{"compound": "SH/H-terminated Ge(100)-(2×1), one SH and one H per dimer, with the SH groups all on one side of the row", "system": "etch step (*Ge)2(*GeH)Ge(SH) + HF(g) + H2O(g) → (*Ge)2(*GeH)GeF + H2O(g) + H2S(g) (HF replacing SH, with H2O as the proton's relay), site atom Ge initially bonded to S (2.26 Å) and three Ge (2.45, 2.46, 2.50 Å), 1.28 nm² supercell", "method": "transition-state theory on HSE06-D3(BJ)//r2SCAN+rVV10", "remark": "r2SCAN+rVV10 missed its lab check on barriers; the products lie above the transition state", "log10 of the rate constant of crossing the barrier in s⁻¹ (from the adsorbed state, 25 °C)": -7.2, "log10 of the rate constant of crossing the barrier in s⁻¹ (from the adsorbed state, 250 °C)": 0.8, "log10 of the rate constant of crossing the barrier in s⁻¹ (from the adsorbed state, 600 °C)": 5.1}
{"compound": "thermal ALD of CuAl2 on Al-terminated θ-CuAl2(001) from Cu(P(CH3)3)Cp, then AlI3, then H2", "system": "doses: 10 Pa for 2 s then 100 Pa for 10 s then 100 Pa for 10 s, with 5 s purges", "method": "a mean-field microkinetic model on optB88-vdW//rev-vdW-DF2 (worse than guessing on published processes)", "remark": "this model missed its lab check; the precursor already loosens a ligand as it lands; the model has no sink for the precursor's carbon, so any that stays limits growth; saturation is unsure, as dense layers rebuild the surface; no growth of CuAl2, with solid C favoured; that may be false, as this functional puts deposition too far uphill", "net Cu growth per cycle (300 °C) [atoms/nm²]": 0.045}
{"compound": "Ge–Si bond oxidation reaction between GeH2(OH)-SiH3 (cluster representation of SiGe) and the aqueous H2O2/HCl system", "system": "multi-step oxidation pathway, 3 extra explicit waters, 1 mol L⁻¹ pre-associated etchant", "method": "ωB97M-V/SMD//B3LYP-D4", "remark": "this method missed its lab check; ωB97M-V's barriers for Ge and SiGe are far above those from measured etch rates", "gas-phase electronic part of the Gibbs energy barrier at 25 °C [kJ/mol]": 4.8, "continuum solvation part of the Gibbs energy barrier at 25 °C [kJ/mol]": 35.7, "zero-point part of the Gibbs energy barrier at 25 °C [kJ/mol]": -1.0, "thermal enthalpy part of the Gibbs energy barrier at 25 °C [kJ/mol]": 1.5, "entropic (-TΔS) part of the Gibbs energy barrier at 25 °C [kJ/mol]": 46.2}
{"compound": "bare, unpassivated (110) In0.5Ga0.5As", "system": "F atom (in F2N; bonded to N; one of 2 alike) of reacted NF3 (split into F2N (on As) and F (on Ga and In)), 0.69 nm⁻² coverage", "method": "HSE06 ΔSCF on r2SCAN+rVV10 geometries", "remark": "its lab check passed, but had no case like this; the alloy is an ordered stand-in; other products may be lower; less sure, as electrons probably drifted into a level that the hole pulls down", "core-level F 1s binding energy (from the vacuum level of the adsorbate-free surface, calibrated to one measured line) [eV]": 690.46}
{"compound": "4H-SiC(0001), with one OH on each top Si atom", "system": "ordered monolayer of the silanetriol C6H8O3Si (O-H* + R-Si(OH)3 → O-Si(OH)2R* + H2O, R = phenyl), 3.49 molecules per square nanometre, with 2 in the computational cell", "method": "rev-vdW-DF2", "remark": "on the hexagonally stacked one of this polytype's two terraces; the silanes aren't cross-linked", "mean number of bonds to the surface [per molecule]": 1, "mean bond length from the molecule's Si to the surface's O [Å]": 1.65}
{"compound": "adsorbate-free Pt(111)", "system": "etch step CF4(g) → CF3 (on 1 Pt) + F (on 1 Pt) (CF4 breaking its C-F bond), lateral cell area of 1.07 nm²", "method": "RPBE//r2SCAN+rVV10", "remark": "not checked against measurements; its electronic state is in doubt", "activation barrier (from the adsorbed state) [eV]": 2.63, "transition-state energy (relative to the separated reactants) [eV]": 2.82, "reverse barrier [eV]": 1.72, "overall barrier (largest rise from any state to a later one) [eV]": 2.82}
{"compound": "decomposition of Si2Cl6* to SiCl2SiCl3* + Cl* on Co/Si-terminated CoSi(100) preloaded with 6.8 Cl/nm²", "system": "simulation cell of 1.17 nm² in the surface plane", "method": "r2SCAN+rVV10//rev-vdW-DF2", "remark": "the same calculation in rev-vdW-DF2 missed its lab check on clean surfaces' barriers; the slab's lower magnetic state isn't used", "activation barrier from the adsorbed reactant [eV]": 2.43, "energy of the transition state relative to the gas-phase reactant [eV]": 1.92}
{"compound": "splitting of chemisorbed Ni(CH2CHCH2) into adsorbed Ni(CH2CHCH) and a hydrogen adatom on Al-terminated NiAl(100)", "method": "optB88-vdW//rev-vdW-DF2", "remark": "this method puts whole depositions too far uphill", "reaction energy (each species adsorbed separately) [eV]": -0.12}
{"compound": "short-circuited Pt(111)/wurtzite Al0.67Sc0.33N(0001)/Pt(111) capacitor", "system": "8 cation planes thick, ordered alloy with zigzag chains of the rarer cation, fcc Pt strained to fit the film, single domain, with In in place of all the outermost cations at its top interface, polarized toward the top interface", "method": "r2SCAN+rVV10", "remark": "not checked against measurements; a band edge is near the Fermi level in r2SCAN+rVV10, so carriers may spill into the film", "out-of-plane zero-field polarization of the structure in the film's middle (counted from the layered hexagonal structure) [μC/cm²]": 112.8, "electric displacement field in the film's middle [μC/cm²]": 116.6}
{"compound": "clean (111) surface of iridium", "system": "band of the bend of CH bonded to two C and Ir (mixed with the C-C stretch of CH bonded to two C and Ir; the highest in wavenumber of 5 such; 2 modes per cell) at the reacting site before the step C5H5* + H* → CpH (earlier: CpH dissociates at a bond to H), lateral cell size 1.0 nm²", "method": "r2SCAN+rVV10", "share of the named motion in the band [%]": 59}
{"compound": "clean (111) surface of Al", "system": "reaction W(CO)6 → W(CO)5* + CO* (dissociative adsorption), 1.10 nm² slab cell", "method": "transition-state theory on RPBE//r2SCAN+rVV10", "remark": "r2SCAN+rVV10 missed its lab check on barriers", "log10 of the rate of crossing the barrier in s⁻¹ (from the gas at 1 Torr, per free site, 100 °C)": -21.8, "log10 of the rate of crossing the barrier in s⁻¹ (from the gas at 1 Torr, per free site, 200 °C)": -17.5, "log10 of the rate of crossing the barrier in s⁻¹ (from the gas at 1 Torr, per free site, 300 °C)": -14.6, "log10 of the rate of crossing the barrier in s⁻¹ (from the gas at 1 Torr, per free site, 400 °C)": -12.5}
{"compound": "splitting of the silicon–hydrogen bond of SiH(GeH3)2–H (a cluster mimicking SiGe) by the NH2O⁻ anion in water", "system": "with 3 extra explicit water molecules and 1 M etchant, via an associative route", "method": "ωB97M-V/SMD//B3LYP-D4", "remark": "this method missed its lab check; no saddle was found, so a constrained structure stands in for it", "electronic energy of the first transition state relative to the separated reactants (Si-O forms) [kJ/mol]": -19.6}